Calculated properties

- monoclinic ZrO$_{2}$, Ta incorporated on the Zr sublattice complexed with La incorporated on the Zr sublattice, charge +1, spin 1/2, about C1 symmetry, nucleus: Zr with 7 O at 2.03 to 2.27 Å, 2.27 Å from the atom with the most spin: PBEsol on HSE06 geometries (remark: not checked against measurements; a lower, rearranged state exists) quadrupole interaction constant eQV_zz/h for zirconium-91 -22.1 MHz